First-principles data

Q: What does r2SCAN meta-GGA give for Mn3Pd4Te4 [P-43m]?
A: The shear modulus is 18 GPa and the Young's modulus is 50 GPa.